Calculated properties

Compound; Symmetry; System; Theory; Remark; Highest Γ-point phonon frequency [cm⁻¹]
BaNi3O4; Cmmm; -; PET-OMat-S (machine-learned potential); "not the ground state; without LO-TO splitting"; 636
Zr2AuZn3; R-3m, no. 166; -; PET-OMat-S (machine-learned potential); without LO-TO splitting; 254
Ta11Mo; Cmmm, no. 65; -; EAM (force field); without LO-TO splitting; 184
CdZnSnO4; Pmma, no. 51; -; PBEsol; without LO-TO splitting; 669
CdCu6In; P-6m2; -; PET-OMat-S (machine-learned potential); without LO-TO splitting; 210
Au2CuSn; Fm-3m, no. 225; under an applied pressure of 4 GPa; r2SCAN; without LO-TO splitting; 132
V5AuC2; Immm, no. 71; -; PBEsol; without LO-TO splitting; 672
Mg3CuO4; Cmmm, no. 65; -; MACE-MPA-0 (machine-learned potential); without LO-TO splitting; 513